{"formula": "Mg5Ni intermetallic", "sg": "C2/m", "xc": "DFT-r2SCAN", "formation enthalpy [eV atom⁻¹]": -0.02}
{"formula": "ScHf3Co2 intermetallic", "sg": "Pmc2_1", "xc": "DFT-r2SCAN", "formation enthalpy [eV atom⁻¹]": -0.21}